Simulation summary

With r²SCAN, we obtain for a dilute Sn solute in Ti5VC4 in C2/m a heat of solution of Sn on C's site of 3.98 eV, a heat of solution of Sn on C's site at saturation of 4.95 eV and a change of volume by one atom of Sn on C's site of 15.7 Å³.